Simulation summary

a Mg2Cd2S3Te(11-20) slab (P3m1) (d_slab = 8.4 Å) was studied in DFT-HSE06, where its computed smallest direct gap equals 2.615 eV. a Pb2CdS3(100) slab (Immm) (d_slab = 8.0 Å) was studied in HSE06@PBE, where its computed smallest direct gap equals 2.405 eV. Within HISS+SOC, an AgGaTe2(11-20) slab (R3m) (d_slab = 6.7 Å) is found to have a computed smallest direct gap of 1.180 eV. When bulk AgGaTe2 (chalcopyrite, I-42d) is measured, the band gap is 1.32 eV (300 K). Within DFT-HSE06, CsH2I (Pmmn) is found to have a computed smallest direct gap of 5.592 eV and a median energy of the optical transitions of 8.801 eV. Within N12-SX, the (100) surface of NaBeP (P4/nmm) (9.4 Å film) is found to have a computed smallest direct gap of 1.930 eV. Within HISS, the (100) surface of MgZn2WN4 (I-42m) (7.0 Å film) is found to have a computed smallest direct gap of 1.477 eV. a Fr2RbNbTe4(100) slab (I-42m) (d_slab = 9.2 Å) was studied in HSEsol (remark: doubtful: the cells may differ in a second way, such as a distortion that only some of them made, so their differences needn't come from the stated change), where its computed smallest direct gap equals 1.925 eV. Within HSE12s, a Sr2ZnO3(001) slab (C2/c) (d_slab = 17.7 Å) is found to have a computed smallest direct gap of 3.856 eV. Within DFT-HSE06, InAl3As3Sb (Cm) is found to have a computed smallest direct gap of 1.497 eV. The (110) surface of KAt (Fm-3m) (12.7 Å film) was studied in DFT-r2SCAN, where its computed smallest direct gap equals 3.358 eV. a Sr2GeAsSb(100) slab (P-1) (d_slab = 13.5 Å) was studied in HISS+SOC, where its computed smallest direct gap equals 1.231 eV. an InGa3N2As2(010) slab (Cm) (d_slab = 7.2 Å) was studied in HSE03, where its computed smallest direct gap equals 0.808 eV.